First-principles data

[r2SCAN] GaO8P2RbSr (space group C222): density = 3.04 g/cm³, energy above competing phases = 87 meV/atom, cohesive energy = 5.24 eV/atom
[r²SCAN+rVV10] Co2SbAs (space group P-6m2): density = 8.78 g/cm³, energy above competing phases = 108 meV/atom, cohesive energy = 4.03 eV/atom, states at Fermi level = 0.59 per eV per atom